DFT results

KSrSb (potassium strontium antimonide) in P4/nmm was studied in optB86b-vdW, where its total magnetic moment per atom equals 0.0 Bohr magnetons per atom.